First-principles data

When the antimony–vacancy pair (E center) in germanium-I (at the measured lattice, charge -1, spin 1, about C3v symmetry, nucleus: Ge with 4 Ge at 2.45 to 2.46 Å, 4.24 Å from the atom with the most spin, mean of 3 alike) is calculated with hybrid DFT (HSE06) (remark: the ground state is unsure; probably depends on the cell's size; the isotropic part lacks core polarization), the a_iso(⁷³Ge) is -2.27 MHz and the anisotropic ⁷³Ge hyperfine coupling constant b (A∥ = a + 2b) is -0.71 MHz.